DFT results

* GeBiSbTe4, ultrathin sheet, +3% uniaxial strain along a shortest lattice vector: DFT-PBE (remark: doubtful) E_vac − E_CBM 4.37 eV
* Tl2O, sheet, -3% biaxial strain in its plane: DFT-PBE E_vac − E_CBM 3.90 eV
* Ge4P2BrCl, sheet, +6% uniaxial strain in its plane, at right angles to a shortest lattice vector: DFT-HSE06 (remark: doubtful) E_vac − E_CBM 4.12 eV
* ZrPtS2Se2, sheet: DFT-PBEsol (remark: doubtful) E_vac − E_CBM 4.77 eV